{"compound": "ordered Zr0.5Ti0.5GeSi", "space_group": "No. 5", "system": "(100) surface plane, film thickness 4.4 Å", "method": "r²SCAN", "WF [eV]": 4.06}
{"compound": "MnP-type nickel monosilicide", "system": "(001) surface plane, film thickness 11.2 Å", "method": "PBE", "WF [eV]": 4.45, "observed": "NiSi (Pnma): work function = 4.84 eV (approximate value)"}
{"compound": "Ti3CN2", "space_group": "No. 71", "system": "(001) surface plane, film thickness 4.5 Å", "method": "r²SCAN", "WF [eV]": 3.05}
{"compound": "NiSi2", "space_group": "Fm-3m", "system": "(111) surface, 6.2 Å film", "method": "PBEsol", "WF [eV]": 4.55, "observed": "NiSi2 (Fm-3m): work function = 5.03 eV"}